First-principles data

a-InGaZnO4 at a low density of 5.24 g/cm³, O atom (bonded to 1 In and 2 Ga; 3.63 Å from the defect) at interstitial H (charge -1; as a hydroxyl; nearest metals Ga at 2.5 Å, In at 2.6 Å, Zn at 2.8 Å, In at 3.0 Å and In at 3.1 Å) / r2SCAN (remark: such values missed their lab check; a learned potential made the glass; metals trap two of the electrons, and in HSE06 such forms are almost never as stable as charge +1) / ¹⁷O quadrupolar coupling constant C_Q 5.30 MHz / η (EFG) 0.47